First-principles data

hydroxylated (101) surface of α-cristobalite SiO₂, 4.9 OH nm⁻², all single silanols, reaction O-H* + O-HfCl3* → (O)2HfCl2* + HCl (later ligand exchange; following O-H* + HfCl4 → O-HfCl3* + HCl; the grafted Hf is bonded to one O and one OH of the surface), periodic surface cell, 1.63 nm²
functional: transition-state theory on ωB97M-V//r²SCAN+rVV10
remark: r2SCAN+rVV10 missed its lab check on barriers
log10 of the rate constant of crossing the barrier in s⁻¹ (100 °C): 3.9
log10 of the rate constant of crossing the barrier in s⁻¹ (200 °C): 5.8
log10 of the rate constant of crossing the barrier in s⁻¹ (300 °C): 7.1
log10 of the rate constant of crossing the barrier in s⁻¹ (400 °C): 8.0

otherwise Cl-covered Si(001)-2×1 with rebonded SB steps, reaction Br* + H* → HBr(g) (recombinative desorption) at two neighbouring rebonded atoms at a step's foot (Si-Br and Ge-H), 4.73 nm² cell
functional: transition-state theory on RPBE//r²SCAN+rVV10
remark: r2SCAN+rVV10 missed its lab check on barriers; the products lie above the transition state; the saddle may be that of another motion
log10 of the rate constant of crossing the barrier in s⁻¹ (400 °C): -1.4
log10 of the rate constant of crossing the barrier in s⁻¹ (600 °C): 2.2
log10 of the rate constant of crossing the barrier in s⁻¹ (800 °C): 4.4
log10 of the rate constant of crossing the barrier in s⁻¹ (1000 °C): 5.9

bare monoclinic ZrO2(-111), ligand transfer O* + Hacnac → O-H* + acnac* (acnac = 4-iminopent-2-en-2-olate), which hands acnac to a top Zr atom (originally bonded to 6 O), 1.33 nm² cell
functional: transition-state theory on RPBE//r²SCAN+rVV10
remark: not checked against measurements; the barrier may be largely the molecule's release from another site
log10 of the rate constant of crossing the barrier in s⁻¹ (from the adsorbed state, 150 °C): 7.6
log10 of the rate constant of crossing the barrier in s⁻¹ (from the adsorbed state, 250 °C): 8.6
log10 of the rate constant of crossing the barrier in s⁻¹ (from the adsorbed state, 350 °C): 9.3

otherwise H-covered Si(001)-2×1 with unrebonded SB steps, reaction AsH2* + H* → AsH* + H2(g) (elimination from an adsorbed fragment; the group's H leaves with the other site's H, and its As atom bonds to that site) at two neighbouring atoms of a step's edge (Si-AsH2 and Si-H), 4.73 nm² cell
functional: transition-state theory on RPBE//r²SCAN+rVV10
remark: not checked against measurements
log10 of the rate constant of crossing the barrier in s⁻¹ (from the start of the path, 400 °C): -0.1
log10 of the rate constant of crossing the barrier in s⁻¹ (from the start of the path, 600 °C): 3.2
log10 of the rate constant of crossing the barrier in s⁻¹ (from the start of the path, 800 °C): 5.2
log10 of the rate constant of crossing the barrier in s⁻¹ (from the start of the path, 1000 °C): 6.6

clean 2×1-reconstructed Si(001) surface with one Sn atom at the nearest like surface site to which the reaction site is not bonded, reaction SiH3CH3(g) → SiH2CH3* + H* (dissociative adsorption) at the two atoms of one dimer (bare Si and bare Si), periodic surface cell, 2.36 nm²
functional: transition-state theory on HSE06-D3(BJ)//r²SCAN+rVV10
remark: r2SCAN+rVV10 missed its lab check on barriers
log10 of the rate constant of crossing the barrier in s⁻¹ (from the adsorbed state, 800 °C): 10.4
log10 of the rate constant of crossing the barrier in s⁻¹ (from the adsorbed state, 1000 °C): 10.7

clean Si0.75Ge0.25(001)-2×1, strained to the lattice of Si (−1.0%), reaction SiH2Cl2(g) → SiHCl2* + H* (dissociative adsorption) at the two atoms of one dimer (bare Si and bare Si), 2.36 nm² cell
functional: transition-state theory on rev-vdW-DF2//r²SCAN+rVV10
remark: r2SCAN+rVV10 missed its lab check on barriers; one random arrangement of the alloy
log10 of the rate constant of crossing the barrier in s⁻¹ (from the adsorbed state, 800 °C): 10.6
log10 of the rate constant of crossing the barrier in s⁻¹ (from the adsorbed state, 1000 °C): 10.8

amorphous InGaZnO4 with 6.9 OH per nm², reaction O-H* + O-GaMe2* → (O)2GaMe* + CH4 (later ligand exchange; following O-H* + GaMe3 → O-GaMe2* + CH4; the grafted Ga is bonded to two O of the surface), 1.16 nm² cell
functional: transition-state theory on r²SCAN+rVV10
remark: this method missed its lab check on barriers; one patch of a glass that a learned potential made; other bonds change too
log10 of the rate constant of crossing the barrier in s⁻¹ (100 °C): -5.0
log10 of the rate constant of crossing the barrier in s⁻¹ (200 °C): -1.2
log10 of the rate constant of crossing the barrier in s⁻¹ (300 °C): 1.2
log10 of the rate constant of crossing the barrier in s⁻¹ (400 °C): 2.9

otherwise clean Ge(001)-2×1, reaction Cl* + H* → HCl(g) (recombinative desorption) at neighbouring atoms of two dimers in one row (Ge-Cl and Ge-H), 2.56 nm² cell
functional: transition-state theory on rev-vdW-DF2//r²SCAN+rVV10
remark: r2SCAN+rVV10 missed its lab check on barriers; the products lie above the transition state
log10 of the rate constant of crossing the barrier in s⁻¹ (300 °C): 3.1
log10 of the rate constant of crossing the barrier in s⁻¹ (400 °C): 4.6
log10 of the rate constant of crossing the barrier in s⁻¹ (500 °C): 5.6

clean GaAs(001)-β2(2×4), reaction PH2C(CH3)3(g) → PHC(CH3)3* + H* (dissociative adsorption; PHC(CH3)3 goes to the Ga atom and H to the As atom) at a threefold atom at the trench's edge and the dimer atom that it bears (bare Ga and bare As), periodic surface cell, 2.55 nm²
functional: transition-state theory on ωB97M-V//r²SCAN+rVV10
remark: r2SCAN+rVV10 missed its lab check on barriers
log10 of the rate constant of crossing the barrier in s⁻¹ (from the adsorbed state, 400 °C): 1.4
log10 of the rate constant of crossing the barrier in s⁻¹ (from the adsorbed state, 550 °C): 3.5
log10 of the rate constant of crossing the barrier in s⁻¹ (from the adsorbed state, 700 °C): 5.0

otherwise H-covered 4H-SiC(0001), reaction CH3* + H* → CH2* + H2(g) (elimination from an adsorbed fragment; the group's H leaves with the other site's H, and its C atom bonds to that site) at two neighbouring top atoms (Si-CH3 and Si-H), 0.98 nm² cell
functional: transition-state theory on HSE06-D3(BJ)//r²SCAN+rVV10 with a CCSD(T) cluster correction
remark: not checked against measurements
log10 of the rate constant of crossing the barrier in s⁻¹ (1100 °C): -1.3
log10 of the rate constant of crossing the barrier in s⁻¹ (1350 °C): 0.9
log10 of the rate constant of crossing the barrier in s⁻¹ (1600 °C): 2.6

amorphous-phase AlF₃, ligand transfer F* + Hhfac → hfac* + HF, which hands hfac to a top Al atom (originally bonded to 5 F), 1.39 nm^2 surface supercell
functional: transition-state theory on RPBE//r²SCAN+rVV10
remark: r2SCAN+rVV10 missed its lab check on barriers; a higher saddle may lie on the way; a lower path may exist; one site of one small amorphous model; the barrier may be largely the molecule's release from another site; the products lie above the transition state
log10 of the rate constant of crossing the barrier in s⁻¹ (from the adsorbed state, 150 °C): -5.9
log10 of the rate constant of crossing the barrier in s⁻¹ (from the adsorbed state, 250 °C): -2.1
log10 of the rate constant of crossing the barrier in s⁻¹ (from the adsorbed state, 350 °C): 0.4

H-terminated Si(001)-(2×1) with a subsurface Ga neighbour (one atom, just below the reaction site), reaction H* + H* → H2(g) (recombinative desorption) at neighbouring atoms of two dimers in one row (Si-H and Si-H), periodic surface cell, 2.36 nm²
functional: transition-state theory on RPBE//r²SCAN+rVV10
remark: r2SCAN+rVV10 missed its lab check on barriers
log10 of the rate constant of crossing the barrier in s⁻¹ (400 °C): -0.4
log10 of the rate constant of crossing the barrier in s⁻¹ (600 °C): 2.7
log10 of the rate constant of crossing the barrier in s⁻¹ (800 °C): 4.7
log10 of the rate constant of crossing the barrier in s⁻¹ (1000 °C): 6.1

α-Al₂O₃(0001), hydroxylated, 15.3 bridging OH groups/nm², reaction O-H* + AlEt3 → O-AlEt2* + C2H6 (first ligand exchange), periodic surface cell, 1.37 nm²
functional: transition-state theory on r²SCAN+rVV10
remark: this method missed its lab check on barriers; a higher saddle may lie on the way
log10 of the rate constant of crossing the barrier in s⁻¹ (from the adsorbed state, 100 °C): 5.0
log10 of the rate constant of crossing the barrier in s⁻¹ (from the adsorbed state, 200 °C): 6.6
log10 of the rate constant of crossing the barrier in s⁻¹ (from the adsorbed state, 300 °C): 7.7
log10 of the rate constant of crossing the barrier in s⁻¹ (from the adsorbed state, 400 °C): 8.4

clean GaN(10-10), strained by +3.0% in its plane, reaction NH3(g) → NH2* + H* (dissociative adsorption; NH2 goes to the Ga atom and H to the N atom) at two bonded surface atoms (bare Ga and bare N), 1.40 nm² cell
functional: transition-state theory on RPBE//r²SCAN+rVV10
remark: r2SCAN+rVV10 missed its lab check on barriers
log10 of the rate constant of crossing the barrier in s⁻¹ (from the adsorbed state, 700 °C): 10.0
log10 of the rate constant of crossing the barrier in s⁻¹ (from the adsorbed state, 900 °C): 10.5
log10 of the rate constant of crossing the barrier in s⁻¹ (from the adsorbed state, 1100 °C): 10.9

Nb(110) with its terrace covered by 0.8 F per nm², etch step *NbF2 + *F → NbF3(g) (the Nb is an adatom, and takes F from the terrace), 1.23 nm^2 surface supercell
functional: transition-state theory on r²SCAN+rVV10
remark: not checked against measurements; the products lie above the transition state
log10 of the rate constant of crossing the barrier in s⁻¹ (25 °C): 0.6
log10 of the rate constant of crossing the barrier in s⁻¹ (250 °C): 6.0
log10 of the rate constant of crossing the barrier in s⁻¹ (600 °C): 8.9

(0001)-oriented β-Si₃N₄ covered by NH₂ and NH species at respective areal densities of 6.0 and 6.0 per nm², etch step (*N)2(*NH)GeF + HCl(g) → (*N)2GeClF···*NH2 (HCl adding across the Ge-N back bond (to *NH); Ge in place of the reacting Si atom), supercell cross-section 1.50 nm²
functional: transition-state theory on RPBE//r²SCAN+rVV10
remark: r2SCAN+rVV10 missed its lab check on barriers; a higher saddle may lie on the way; a proton is already shared or passed in the adsorbed state
log10 of the rate constant of crossing the barrier in s⁻¹ (from the adsorbed state, 25 °C): -6.8
log10 of the rate constant of crossing the barrier in s⁻¹ (from the adsorbed state, 250 °C): 1.7
log10 of the rate constant of crossing the barrier in s⁻¹ (from the adsorbed state, 600 °C): 6.3